Bis(ethylcyclopentadienyl)ruthenium adsorbed on a full inhibitor layer of acetic acid (bound by AcOH + NH2* → C2H3O2* + NH3; 4.3 per nm²) on amorphous Si3N4 with 4.3 NH2 and 4.3 NH per nm² (1.16 nm² cell, gas at 10 Pa) was studied in transition-state theory on optB88-vdW//r²SCAN+rVV10 (remark: not checked against measurements; one patch of a glass that a learned potential made; the slab has a lower form; with estimated vibrations), where its log10 θeq of the intact molecule at 250 °C, neglecting reactions equals -5.2.
the gas-phase dissociative ionization e⁻ + SiCl(NMe2) → Si(NMe2) + Cl⁺ + 2 e⁻ was studied in CCSD(T)//ωB97X-D3(BJ) (remark: not checked against measurements), where its thermodynamic threshold (T = 0 K) equals 17.37 eV.
Within rev-vdW-DF2, an adatom of O on free-standing monolayer WSi2N4 is found to have a most stable charge state for EF at midgap of -1 e.
A Zn atom (bonded to 4 O at 1.90 to 2.33 Å) in amorphous multicomponent oxide with In, Ga and Zn cations in a mole ratio of 2:1:2 (melt-quench model no. 4, without defects) was studied in LAK on r²SCAN geometries (remark: such values missed their lab check; a learned potential made the glass), where its C_Q (e²qQ/h) of ⁶⁷Zn equals 31.1 MHz.
Within r²SCAN+rVV10, monoclinic P21/c ZrO2 co-doped with Sc (3.12%) and Nb (3.12%) on the cation sublattice (0 GPa, Zr30ScNbO64 quasirandom supercell, single configuration) is found to have a cell angle beta of 99.1 deg and a crystal volume per cation-sublattice site of 34.88 Å^3.
A surface O atom (bonded to H and Si, and to Hf of the adsorbate; level with the adsorbate-free surface's top heavy atom) beside the adsorbed product of the step O-HfCl3* + HCOOH → O-HfCl2(O2CH)* + HCl (earlier: HfCl4 binds at O-H and loses Cl as HCl) on α-cristobalite SiO2(101) with 4.9 Q³ silanols/nm² (adsorbed at a surface density of 0.61 × 10¹⁴ per cm²) was studied in PBEsol ΔSCF on r²SCAN+rVV10 geometries (remark: its lab check passed, but had no case like this; the product may have lower forms), where its O 1s BE (vs. E_vac of the adsorbate-free surface, one-point calibration to experiment) equals 539.46 eV and its O 1s relative binding energy (substrate line set to zero) equals 1.52 eV.
interstitial O in a stack of amorphous Ta2O5 between TiN(001) electrodes with 5.2 more O per nm² (1.8 Å from the electrode's outer plane at interface 1, 8.6×10¹³ per cm²) was studied in r2SCAN (remark: one site in one model), where its defect-to-electrode electron transfer (Bader charge analysis) equals -1.13, its shortest bond distance from the O atom, to a neighboring Ti equals 1.82 Å and its atoms-in-molecules (AIM) net charge on the oxygen atom equals -1.11 e.
GaMe3 adsorbed on Ge(100)-(2×1), with one H on each dimer atom (undissociated, 0.78 molecules/nm²) was studied in r²SCAN+rVV10 (remark: at best metastable, as a reacted form is lower in r2SCAN+rVV10), where its net Bader charge of the adsorbate equals -0.06 e and its vacuum level shift ΔE_vac due to adsorption equals 0.15 eV.
The etch step *Mg + *OH + HBr(g) → *Mg-Br + H2O(g) (HBr turning OH into H2O) on hydroxylated MgO(111), with 13.1 bridging OH per nm² (0.91 nm² cell) was studied in r²SCAN+rVV10, where its calculated electronic gap of the starting thin slab model, counting surface states equals 3.23 eV and its calculated band gap Eg of the thin slab after reaction (surface states included, any gas-phase product removed) equals 3.26 eV.
an extra La atom in amorphous Ta4N5 (relaxed from the largest voids, mean over sites) was studied in r2SCAN (remark: a learned potential made the glass), where its QB(La), relaxed site equals 1.76 e, its Bader atomic volume of La in the relaxed resting position equals 18.1 Å^3, its local moment on the La atom at its resting site equals 0.0 Bohr magnetons and its equilibrium distance between La and the closest atom equals 2.36 Å.
The reaction O-H* + MoCl5 → O-MoCl4* + HCl at a full inhibitor layer of butyltrihydroxysilane (bound by Si(nBu)(OH)3 + OH* → SiC4H11O3* + H2O; 3.6 per nm²), less one molecule per cell, on a-Al2O3 (7.2 OH/nm²) (1.11 nm² supercell, gas pressure 10 Pa) was studied in transition-state theory on optB88-vdW//r²SCAN+rVV10 (remark: not checked against measurements; an unconfirmed saddle; one patch of a glass that a learned potential made; the reference layer relaxed to a lower form; the slab has a lower form; with estimated vibrations), where its Arrhenius activation energy of the reaction from the adsorbed state at 400 °C equals 0.29 eV, its log k (base 10, k in s⁻¹) for the surface reaction from the adsorbed state at 400 °C equals 11.0 and its log10 of the reactive uptake coefficient at 400 °C equals 0.0.
CH3C(C)NH2/Rh(111) was studied in rev-vdW-DF2, where its shortest C–Rh bond length between adsorbate and surface equals 1.95 Å, its shortest N–Rh bond length between adsorbate and surface equals 2.18 Å, its maximum C–C bond distance in the adsorbate equals 1.50 Å, its C-H bond length of the adsorbed species equals 1.10 Å, its C-N bond length of the adsorbed species equals 1.48 Å and its N-H bond length of the adsorbed species equals 1.03 Å.
Within r²SCAN ΔSCF on HSE06 geometries, an N atom (bonded to 3 Ga at 1.94 to 1.98 Å and 1 Al at 1.99 Å; 2.4 Å from the defect's centre; 0.7 Å into the GaN from the interface at the N face (000-1) of GaN) at interstitial H (charge -1; 2.2 Å into the GaN from the interface at the N face (000-1) of GaN) in a stack of Al2O3/GaN(0001) (remark: atoms' shifts narrowly missed their lab check; one small model of the interface; the glass has partly ordered) is found to have a N 1s core-level shift relative to the mean binding energy inside defect-free GaN of -0.96 eV.
The removal of one surface atom as ZrF4(g) on initially bare monoclinic ZrO2(-111), after replacing 1.5 O per nm² by 2 F each (1.33 nm² cell) was studied in HSE06//r²SCAN+rVV10 (remark: not checked against measurements; an upper bound), where its energy of removal at the most favourable site found, using surface ligands where any are needed equals 6.38 eV.
the first intermediate in the aqueous cleavage of the Si-O bond of Si(OH)2(O⁻)-OSiH3 (a cluster model of SiO2 in an alkali) by acid hydrolysis with H3O⁺ (3 further explicit waters, etchant at 1 mol/L, associative path; at this point: adduct) was studied in B3LYP-D4/C-PCM, where its Si-O bond distance (bond to the leaving group) equals 1.696 Å.
Within r2SCAN, a Ga atom (bonded to 4 O; 3.44 Å from the defect) at an O vacancy holding two H (charge +2; as one H on metal and a hydroxyl; the missing O was bonded to 1 In, 1 Ga and 1 Zn; nearest metals Ga at 1.8 Å, In at 2.4 Å, Zn at 2.5 Å, Zn at 3.0 Å and Ga at 3.6 Å) in a-InGaZnO4 (remark: such values missed their lab check; a learned potential made the glass) is found to have a ⁷¹Ga C_Q of -13.7 MHz and an EFG tensor asymmetry of 0.82.
Within scalar-relativistic MP2, a pair of neutral N and Sb atoms in vacuum (b = 0 trajectory on the lowest electronic state found, as a function of relative translational energy) (remark: not checked against measurements) is found to have a distance of closest approach r0 at E = 1000 eV of 0.4528 Å and a distance of closest approach r0 at E = 3000 eV of 0.2891 Å.
Within a mean-field microkinetic model on rev-vdW-DF2 (worse than guessing on published processes), Mo deposition on an Mo(321) substrate by thermal ALD with sequential exposures to MoCl4 and then NH3 (doses: 10 Pa for 2 s then 100 Pa for 10 s, with 5 s purges) (remark: this model missed its lab check; every site acts as a step edge in the model; saturation is unsure, as dense layers rebuild the surface; no growth of Mo; that may be false, as this functional puts deposition too far uphill) is found to have a net per-cycle Mo growth at 400 °C of -0.0053 atoms/nm².
Within HSE06 (partly with r²SCAN force constants) + T-matrix and Boltzmann transport, a nitrogen interstitial (N_{i}) in zinc-blende GeSi in F-43m, no. 216 (ordered host, 1×10²⁰ defects per cm³ in charge state -1, excluding free-carrier scattering) (remark: the same calculation in r2SCAN missed its lab check on dopants that give free carriers; from a small supercell, whose images affect the defect strongly; the real, disordered material conducts heat much less well) is found to have a phonon heat conductivity at a temperature of 200 K of 69.8 W/(m K), a phonon heat conductivity at a temperature of 400 K of 41.0 W/(m K) and a phonon heat conductivity at a temperature of 600 K of 31.0 W/(m K).
A full inhibitor layer of butanal (bound by butanal → C4H7O* + ½ H2) on bare Pt(111) slab (5.4 molecules per nm² in a 1.67 nm² surface cell) was studied in optB88-vdW//r²SCAN+rVV10 (remark: r2SCAN+rVV10 missed its lab check on layers' densities and losses), where its reaction energy per molecule, averaged over the layer equals -1.16 eV and its reaction energy for re-adsorption of the most weakly bound molecule equals -0.82 eV.
gaseous HF⁺ (doublet, cation of: hydrogen fluoride) was studied in ωB97X-D3(BJ), where its F–H distance equals 1.012 Å.
Within CCSD(T)//PBE0-D3(BJ), the gas-phase reaction PCl2(NEt2) → PCl2 + NEt2 (remark: not checked against measurements) is found to have a reaction enthalpy for bond cleavage at 298 K of 303.4 kJ/mol.
Within r²SCAN-D4/SMD//B3LYP-D4, the Si–Si bond-breaking reaction between OH⁻ and Si(SiH3)(SnH3)(OH)-SiH3, a cluster model for SiGeSn, in water (associative pathway, 3 additional explicit waters, etchant concentration 1 mol/L) (remark: this method missed its lab check; the change with temperature is unreliable) is found to have a per-bond log10 TST rate (rate in s⁻¹) for 1 M etchant at T = 80 °C of 4.8.
The etch step *IrO + *O → IrO2(g) (the Ir is an adatom, and takes O from the terrace) on Ir(111) at a terrace loading of 1.0 O/nm² (surface unit cell of 1.02 nm²) was studied in r²SCAN+rVV10 (remark: not checked against measurements; a structure isn't fully relaxed; the open-shell product is less sure), where its E_des of the product from its lowest-energy adsorbed state found equals 4.40 eV.
a pair of neutral Mn and Pd atoms in vacuum (zero of energy at infinitely separated atoms, lowest electronic state obtained) was studied in scalar-relativistic MP2 (remark: not checked against measurements; less sure, as one determinant describes the pair poorly), where its E_int at R = 1.6 Å equals 6.559 eV.
Within r2SCAN, an O atom (bonded to 1 In and 2 Ga; 3.95 Å from the defect) at interstitial H (charge -1; as H on metal; nearest metals In at 1.8 Å, In at 2.1 Å, Zn at 2.6 Å, Ga at 3.1 Å and In at 3.2 Å) in amorphous multicomponent oxide with In, Ga and Zn cations in a mole ratio of 3:1:2 (remark: not checked against measurements; a learned potential made the glass; usually not the lowest form at this charge; without the cell's charged background, about 0.2 eV higher per unit of positive charge; with the core hole its sign may differ) is found to have an O 1s binding energy shift without final-state effects, relative to the O average in the defect-free film of 0.12 eV and an initial-state contribution to the O 1s binding energy shift, referenced to the same atom with no defect present of 0.01 eV.
C on O's site next to Si on Hf's site in monoclinic HfO2 in P21/c (charge +4, at a 3-fold site of O, C1 symmetry, atom: the defect's Si, with 4 O and 1 C as neighbours) was studied in r2SCAN, where its on-site IFC along the stiffest principal axis (rest of the lattice fixed) equals 42.6 eV/Å², its intermediate principal value of the onsite force-constant tensor Φii (all other atoms clamped) equals 29.2 eV/Å² and its on-site force constant along the softest direction (all other atoms fixed) equals 23.3 eV/Å².
Within r²SCAN+rVV10, zinc blende ZnO with Ca on 8.33% of the cation sites (stress-free, one quasi-random Zn44Ca4O48 cell) (remark: not checked against measurements) is found to have a cell length a of 4.586 Å.
gaseous ScCl2(SH) (name: dichloro(sulfanyl)scandium) was studied in ωB97M-V//ωB97X-D3(BJ) (remark: not checked against measurements), where its vertical ionization potential equals 10.26 eV, its adiabatic ionization energy equals 9.62 eV, its electron affinity at the fixed neutral geometry equals 1.48 eV, its adiabatic electron affinity equals 1.78 eV and its negative-ion vertical detachment energy equals 2.01 eV.
A Ga atom (bonded to 5 O and 1 H; to 5 O without the defect; 2.05 Å from the defect) at interstitial H (charge -1; as H on metal; nearest metals Zn at 1.5 Å, Ga at 2.1 Å, In at 2.6 Å, In at 3.2 Å and Ga at 3.5 Å) in amorphous In-Ga-Zn oxide (In:Ga:Zn = 2:1:1) was studied in HSE06 on r²SCAN geometries (remark: such values missed their lab check; a learned potential made the glass; usually not the lowest form at this charge), where its ⁷¹Ga C_Q equals 16.6 MHz.
Within PBEsol, a single Ru adatom on bare GaAs(110) (remark: the same calculation in r2SCAN+rVV10 missed its lab check on metal adatoms; it lies within the top layers, so is no ordinary adatom; functionals disagree on its spin) is found to have an adsorption energy relative to the free atom (negative = bound) of -5.551 eV.
Within RPBE//rev-vdW-DF2, amidinate ligand loss Al(Me-amd)Cl2* → AlCl2* + Me-amd* on mixed Al/Ir-terminated IrAl(110) (Me-amd: N,N'-dimethylacetamidinate) is found to have a barrier height from the adsorbed reactant to the transition state of 0.03 eV and an apparent activation energy relative to the gas-phase reactant of -0.18 eV.